Simulation summary

r2SCAN with HSE06 band edges predicts that the NbPt2/AlGaN2(10-10) metal-semiconductor junction (remark: this method failed its lab check) has an n-type barrier height of 2.04 eV and a p-type barrier height of 2.14 eV.
r2SCAN with HSE06 band edges gives the MoSi2/Si(001) metal-semiconductor junction, with Er segregated at the interface (remark: this method failed its lab check; 4f levels left out) an n-type barrier height of 0.42 eV and a p-type barrier height of 0.70 eV.